Calculated properties

NbAg₃Se₂S₂ (Cmm2, no. 35), S-on-Se antisite (S_Se), optimal growth conditions for forming the defect by r2SCAN+rVV10 with HSE06 band edges => formation energy with Fermi level in mid gap 0.04 eV